Simulation summary

With DFT (r2SCAN), we obtain for AcCuGa6 (P4/mmm) a rigidity modulus of 46 GPa and an E-modulus of 116 GPa.
With DFT (r2SCAN), we obtain for FePt$_{3}$Sb$_{8}$ (P2/m, monoclinic) a site magnetic moment (max.) of 1.66 Bohr magnetons, a μ$_{0M}$ of 0.00 T, an abs(P(E$_{F}$)) of 0.00 % and a magnetic energy difference ΔE = E$_{other}$ − E$_{FM}$ (lowest-energy other order) of -9 meV per magnetic atom.
Calculations on TiNiAs (Pnma) with DFT (r2SCAN) yield an average volume per atom of 13.6 Å^3/atom.
Calculations on a MgCl$_{6}$(010) slab (P-1, triclinic) with r2SCAN+rVV10 yield a surface formation energy of 0.11 J m⁻².